Simulation summary

When Cs2H2FCl3 (Fmm2) (+2.4% uniaxial strain along [100], other dimensions held) is calculated with r²SCAN, the elastic strain energy is 0.914 meV per atom and the σ (uniaxial, tension positive) is 0.428 GPa.
We ran r²SCAN on Ag2Au (C2/m) (-1.5% biaxial strain in the (001) plane) (remark: without LO-TO splitting) and found that its maximum zone-center phonon frequency (no LO-TO splitting) is 164 cm^-1.
We ran PET-OMAD-S (machine-learned potential) on AgGeSiP3 (Cm) and found that its min. optical phonon freq. at Γ (imag. as negative) is 67.15 cm^-1, its lattice thermal conductivity (κxx + κyy + κzz)/3 at 300 K is 9.336 W m-1 K-1 and its isotopically pure lattice thermal conductivity κ_pure at 300 K, averaged over x, y and z is 9.493 W m-1 K-1.
We ran WC on Zr2PdNi3In2 (P-4m2) and found that its calculated band gap is 0.00 eV.
When TaNb2N3 (Cm) is calculated with r²SCAN, the density of states within about 0.2 eV of the Fermi energy is 0.058 states/eV per atom.
When PdRb2O2 (Cmc21) is calculated with r2SCAN0, the calculated minimum direct energy gap is 4.181 eV.
When YKFr2I6 (Fm-3m) is calculated with PBEsol (remark: doubtful), the electron band mass is 1.02 m₀.
We ran HSE06 on Al2B2As3P (Pm) and found that its calculated band gap is 0.79 eV.
We ran r2SCAN+D3(BJ) on Ga8TeSe7 (P3m1) (+0.75% uniaxial strain along [11-20]) and found that its mean ε_trans is -0.169 %.
When Au4Ti (I4/mmm) is calculated with PBEsol, the compression modulus is 151 GPa.
When InGeCrF6 (P3) is calculated with rVV10 (remark: without LO-TO splitting), the maximum zone-center phonon frequency (no LO-TO splitting) is 533 cm^-1.
When PdBa3As4 (Immm) is calculated with PET-OMAD-S (machine-learned potential), the min. optical phonon freq. at Γ (imag. as negative) is 52.11 cm^-1.
We ran HSE06 on ScAlN2 (P4/nmm) (at 4.5 GPa) and found that its calculated minimum direct energy gap is 1.244 eV.
We ran r2SCAN+D4 on CuBC4N4 (P-43m) (-3% uniaxial strain along [001]) and found that its cell volume per atom is 15.4 Å³ per atom.
We ran PBEsol on LuInSe2 (R-3m) and found that its calculated minimum direct energy gap is 1.228 eV.
When RbLiTeF6 (P312) is calculated with HISS (remark: without LO-TO splitting), the maximum zone-center phonon frequency (no LO-TO splitting) is 543 cm^-1.